Computed values

Compound & Space group & System & Functional & Remark & Result \\
\hline
diamond cubic Si & Fd-3m & Au on Si's site next to S on Si's site, in its lowest form at each charge & DFT-HSE06 & - & relaxation volume (charge 0) 2.7 Å³; slope of the formation energy with tensile biaxial strain in the (001) plane (charge 0, minimum over orientations) -67 meV/%; slope of the formation energy with tensile biaxial strain in the (001) plane (charge 0, maximum over orientations) 3 meV/%; slope of the formation energy with tensile strain under uniaxial stress along [110] (charge 0, minimum over orientations) -50 meV/%; slope of the formation energy with tensile strain under uniaxial stress along [110] (charge 0, maximum over orientations) 31 meV/% \\
chlorinated monoclinic HfO2(-111), with 2.3 terminal Cl and 6.9 bridging Cl per nm² & - & surface Hf atom (bonded to 5 O and Cl, and to F of the adsorbate; 2.8 Å below the adsorbate-free surface's top heavy atom) beside reacted HF (split into F (on Hf) and H (on Cl)), coverage 0.76 per nm² & PBEsol ΔSCF on r2SCAN+rVV10 geometries & its lab check passed, but had no case like this; other products may be lower; less sure for a transition metal in a compound & core-level Hf 4f7/2 binding-energy shift (relative to the substrate's own line) 0.10 eV \\
isolated Ag adatom on fully H-terminated diamond(111), one H per top C atom & - & - & r2SCAN+rVV10 & this method missed its lab check on barriers; a barrier under about 0.01 eV isn't resolved; the search for paths was incomplete; a saddle lies slightly off the traced path & hopping diffusion barrier in the easiest direction 0.006 eV \\
Mo$_{3}$Si & Pm$\bar{3}$n & Ag solute, element-rich limits at μ$_{i}$ = μ$_{i}$(pure element) or where a vacancy formation energy reaches zero, other compounds neglected & RPBE on r2SCAN geometries & the same calculation in r2SCAN missed its lab check; this route is in doubt & equilibrium activation energy of diffusion by Mo vacancies, from its most stable site (Mo-rich) 5.27 eV; equilibrium activation energy of diffusion by Mo vacancies, from its most stable site (Si-rich) 3.32 eV \\
4H-SiC & - & sulfur-magnesium pair (S$_{C}$–Mg$_{Si}$), 4H polytype, charge +1, spin 1/2, on the quasi-cubic site of C and the quasi-cubic site of Si, about C1 symmetry, nucleus: S with 3 Si at 2.16 to 2.17 Å and 1 Mg at 2.36 Å, part of the defect, 3.29 Å from the atom with the most spin & PBEsol on HSE06 geometries & - & quadrupole coupling eQVzz/h of ³³S 11.8 MHz; net spin on the atom (in its Voronoi cell) 0.006 electrons \\
an O vacancy near the interface of HfO2/SiO2 on Si(001) (model 2) & - & 2.0 Å into the amorphous HfO2 from interface 3, the second interface of SiO2 with HfO2, at a site bonded to 3 Hf & DFT-HSE06 & one site in one model; one charge is only metastable; the defect moves or rebonds away from this site; a nearby site is lower; a lower state of another sort isn't counted; a lower structure may be missing; this method missed its lab check; includes rebonding & mass-weighted displacement ΔQ between the charge states (+2/+1) 23.2 amu^½ Å \\
SiO$_{2}$/4H-SiC(1$\bar{1}$00) & - & Si atom (bonded to 3 O at 1.63 to 1.64 Å; 1.5 Å from the defect's centre; 4.1 Å into the amorphous SiO2 from the interface) at an O vacancy (charge 0; 4.6 Å into the amorphous SiO2 from the interface) in a stack & DFT-HSE06 & one small model of the interface & intrinsic-atomic-orbital (IAO) charge of Si (ground state) 1.39 e \\
a shorted capacitor of polar (Pca21) Hf0.5Zr0.5O2 (001) between O-ended RuO2(100) electrodes & - & 8 cation planes thick, ordered alloy, rutile RuO2 strained to fit the film, abrupt single-domain model, polarization counted from cubic fluorite, with 1/2 O removed and 1/2 N added for each outermost cation at its top interface, polarized toward the top interface & PBEsol on r2SCAN+rVV10 geometries & not checked against measurements; an electrode reconstructed; the film became distorted at an interface & out-of-plane electric field in the film (negative if it opposes the polarization) -9.5 MV/cm \\
Ga substituting for Hf near the a-HfO$_{2}$/a-InGaZnO$_{4}$ interface & - & 1.7 Å from interface 2 in a-HfO$_{2}$, coordinated by 6 O & DFT-HSE06 & one site in one model & net spin moment (charge state -1) 0.00 μB; length of the Ga atom's shortest bond, to O (charge state -1) 1.871 Å; intrinsic atomic orbital (IAO) charge of the Ga atom (charge state -1) 1.01 e \\
α-Al2O3 & R-3c & Os on Al's site, charge 0, spin 1/2, about C3 symmetry, nucleus: O with 3 Al at 1.82 to 1.96 Å and 1 Os at 2.02 Å, 2.02 Å from the atom with the most spin, mean of 3 alike & DD-PBE0 on HSE06 geometries & - & isotropic ¹⁷O hyperfine coupling a -2.68 MHz; axial ¹⁷O hyperfine coupling b (A∥ = a + 2b) -5.10 MHz; quadrupole coupling eQVzz/h of ¹⁷O -3.17 MHz; net spin on the atom (in its Voronoi cell) 0.033 electrons \\
rhodium interstitial in amorphous Nb$_{2}$O$_{5}$ & - & charge state 0, averaged over cells & DFT-r2SCAN & not checked against measurements; a learned potential made the glass & barrier to migrate 10 Å from its lowest site 1.31 eV \\
the aqueous cleavage of the In-N bond of In(OH)F(H2O)-NHIn(OH)2(H2O) (a cluster model of InN) by HCl & - & 3 further explicit waters, etchant at 1 mol/L, its parts already together, a path on which the metal first binds the new group & ωB97M-V/SMD//B3LYP-D4 & this method missed its lab check; includes the metal's uptake of water; the metal may hold too few waters; forms with a further bridge, which can be much lower, were left out & Gibbs energy of the reactant complex relative to the separated reactants (25 °C) -95.1 kJ/mol; Gibbs energy of the intermediate relative to the separated reactants (with the bond whole and a new group other than water on the metal, 25 °C) -113.6 kJ/mol; Gibbs energy of the second transition state relative to the separated reactants (In-N breaks and H transfer, 25 °C) -47.6 kJ/mol; Gibbs energy of the product complex relative to the separated reactants (25 °C) -121.7 kJ/mol \\
Pb diffusion in bulk Rh & - & - & DFT-PBEsol & the same calculation in r2SCAN missed its lab check & migration barrier of the pair of substitutional Pb and a vacancy on Rh sites 2.08 eV \\
amorphous phase of In-Ga-Zn-O with 2:3:1 cation stoichiometry & - & Ga atom (bonded to 6 O; 2.51 Å from the defect) at interstitial H (charge -1; as a hydroxyl; nearest metals Ga at 2.4 Å, Ga at 2.5 Å, In at 2.6 Å, Ga at 2.7 Å and In at 2.9 Å) & DFT-r2SCAN & such values missed their lab check; a learned potential made the glass; it may ionize in a larger cell; metals trap two of the electrons, and in HSE06 such forms are almost never as stable as charge +1 & quadrupole coupling C_Q of ⁷¹Ga 14.1 MHz; field-gradient asymmetry η 0.71 \\
initially bare Al(100), then modified (added Cl: 3.1 per nm²) & - & recoil ejection of AlCl from the surface, kick along the outward normal to the group fragment of 1 Al and 1 Cl as a whole with ligands that it shared with its neighbours, which has 6 Al-Al and 1 Cl-Al bonds to the surface and whose Al lies 3.98 Å below the highest atom, 1.27 nm² cell at 0 K & PBEsol on r2SCAN geometries & the same calculation in r2SCAN missed its lab check on differences between elements' cohesive energies & frozen-atom removal energy (to take neutral fragment of 1 Al and 1 Cl far away with every atom frozen) 3.30 eV \\
Mo & Im$\bar{3}$m & (100) cleavage through a layer of interstitial C, Γ_C = 2.52 nm⁻² (1 per 4 primitive 2D cells), cell charge q = 0, cleaved between atomic planes spaced by 1.58 Å & DFT-r2SCAN & r2SCAN probably overstates the clean faces' magnetism & rigid separation energy (at a rigid opening of 2.2 Å) 5.849 J/m²; rigid separation energy (rigidly separated, far apart) 6.856 J/m² \\